With DFT (r2SCAN), we obtain for Au<sub>5</sub>Cu<sub>4</sub>V (P4/mmm) a worst-axis ρ<sub>0λ</sub> of 21.0 ×10⁻¹⁶ Ω m².
Calculations on ordered BeSiAs<sub>0.5</sub>P<sub>1.5</sub> (C2) with hybrid DFT (HSE06) yield a calculated bandgap energy of 1.68 eV.